First-principles data

optB88-vdW//rev-vdW-DF2 run on OH adlayer on the Si-terminated RhSi(011) surface (MnP-type structure, axes b < a < c), 1.58 nm² cell (remark: not checked against measurements; the surface itself rearranges; at best metastable in rev-vdW-DF2) finished: mean energy of formation per adsorbate from H2O(g) and H2(g) at 13.9 per nm² = -0.73 eV
optB88-vdW//rev-vdW-DF2 run on an adlayer of CH3O on Si-terminated NbSi2(10-12), 1.53 nm² cell (remark: not checked against measurements) finished: integral formation energy per adsorbate at 0.7 nm⁻² coverage, vs. CH4(g), H2O(g) and H2(g) = -0.37 eV, integral formation energy per adsorbate at 2.6 nm⁻² coverage, vs. CH4(g), H2O(g) and H2(g) = -0.29 eV, integral formation energy per adsorbate at 3.9 nm⁻² coverage, vs. CH4(g), H2O(g) and H2(g) = -0.22 eV
r2SCAN+rVV10//rev-vdW-DF2 run on adsorbed layer of OH on Si-terminated CoSi2(111), 1.12 nm² cell (remark: not checked against measurements) finished: mean energy of formation per adsorbate from H2O(g) and H2(g) at 0.9 per nm² = -0.83 eV
rev-vdW-DF2 run on atomic aluminum adsorbed as a layer on Ir(211), 1.09 nm² cell (remark: not checked against measurements) finished: mean formation energy per adsorbate under Al-rich conditions (μ_Al of the bulk solid) at 16.4 nm⁻² = -1.12 eV
r2SCAN+rVV10//rev-vdW-DF2 run on NH-covered Sc/Si-terminated ScSi(010) (c < a < b setting), 1.16 nm² cell (remark: not checked against measurements; the surface itself rearranges; at best metastable in rev-vdW-DF2; may be far too high, as forms that rebuild the surface were set aside) finished: mean energy of formation per adsorbate from NH3(g) and H2(g) at 13.8 per nm² = -0.40 eV
optB88-vdW//rev-vdW-DF2 run on CH adsorbed on Mo(111), 1.2 nm² cell (remark: the surface itself rearranges; at best metastable in rev-vdW-DF2; lies above a mixture of thinner and denser layers in rev-vdW-DF2) finished: mean energy of formation per adsorbate from CH4(g) and H2(g) at 9.2 per nm² = 0.83 eV
r2SCAN+rVV10//rev-vdW-DF2 run on adsorbed CN on the Si-terminated (112) surface of tetragonal MoSi2, 1.24 nm² cell (remark: not checked against measurements; the surface itself rearranges; lies above a mixture of thinner and denser layers in rev-vdW-DF2; may be far too high, as forms that rebuild the surface were set aside) finished: integral formation energy per adsorbate at 12.9 nm⁻² coverage, vs. CH4(g), NH3(g) and H2(g) = 3.21 eV
optB88-vdW//rev-vdW-DF2 run on layer of adsorbed NH2 on the Si-terminated IrSi(011) slab (axes labelled so that b < a < c), 1.57 nm² cell (remark: not checked against measurements; the surface itself rearranges; at best metastable in rev-vdW-DF2) finished: mean energy of formation per adsorbate from NH3(g) and H2(g) at 15.3 per nm² = 0.21 eV